compound; space group; functional; result; observed
TiTeSe; P21/m; r2SCAN+rVV10; "density 5.57 g/cm3; decomposition energy (negative if stable) 12 meV atom⁻¹; cohesive energy E_c 4.42 eV/atom; total density of states (TDOS) at E_F 0.27 per eV per atom"; TiTeSe (CdI2 type, P-3m1): density 5.79 g/cm³ (X-ray diffraction)
Ir5Ru3 (114) surface; I-4m2; RPBE; adsorption energy of atomic nitrogen at the GGA-RPBE level -0.49 eV; -
TiGeO3; R-3; r²SCAN; "density 3.82 g/cm3; decomposition energy (negative if stable) 93 meV atom⁻¹; cohesive energy E_c 5.85 eV/atom"; -
WV4Ti; F-43m; r²SCAN; net magnetic moment μ 0.00 μ_B/atom; -
AgSb2S3Cl (210) surface; P21/m; r²SCAN; γ_surf 0.24 J m-2; -
Cs10AsNS8Cl4 (110) surface; Imm2; r²SCAN; γ_surf 0.04 J m-2; -
Al2CaSi2; P-3m1; r²SCAN; "shear modulus μ 47 GPa; elastic modulus (E) 114 GPa"; -
Al2CoTa3C; Fd-3m; r²SCAN; "shear modulus μ 169 GPa; elastic modulus (E) 407 GPa"; -